Calculated properties

At the DFT-LDA level, FeNiB2 (space group Pmn21) (remark: doubtful: it includes the strain energy of another functional's geometry) shows an E_form of -0.5 eV atom⁻¹. At the DFT (PBE) level, the titanium palladium nickel silicide TiPd₂NiSi₄ (space group Pm, monoclinic) shows an E_form of -0.4 eV atom⁻¹. According to PET-MAD-S 1.6+D3(BJ) (machine-learned potential), ScInAlN3 (space group Imm2) has an E_form of -1.2 eV atom⁻¹. At the DFT-LDA level, SnMoNi₆ intermetallic (space group Pmm2, orthorhombic) (1 + 1 superlattice) shows an E_form of -0.1 eV atom⁻¹. At the SevenNet-0+D3(BJ) (machine-learned potential) level, the magnesium zinc tin oxide MgZnSn₂O₆ (space group Pm, monoclinic) (1 + 1 superlattice) shows an E_form of -1.8 eV atom⁻¹. According to SevenNet-0 (machine-learned potential), Fe₂Pt₃PdNi₂ intermetallic (space group Pmm2, orthorhombic) has an E_form of -0.1 eV atom⁻¹. According to DFT (PBEsol), Cs₂SnGeI₄Br₂ (space group Pmmm, orthorhombic) (1 + 1 superlattice) has an E_form of -1.1 eV atom⁻¹. At the revPBE level, BaSrZnMoO₆ (space group R3̄m, rhombohedral) (2 + 2 superlattice) (remark: doubtful: it includes the strain energy of another functional's geometry) shows an E_form of -2.1 eV atom⁻¹. At the PBE+D3(BJ) level, a sheet of HfSTe shows an E_form of -1.1 eV atom⁻¹. According to DFT (PBE), the barium strontium platinum arsenide BaSrPt₂As₂ (space group P3̄m1, trigonal) (3 + 3 superlattice) (remark: doubtful: it includes the strain energy of another functional's geometry) has an E_form of -0.9 eV atom⁻¹. At the DFT (PBEsol) level, PdPtGeSi (space group P21) (2 + 2 superlattice) (remark: doubtful: it includes the strain energy of another functional's geometry) shows an E_form of -0.6 eV atom⁻¹. According to DFT (PBEsol), Fe2Sb2PS (space group Pm) has an E_form of -0.4 eV atom⁻¹.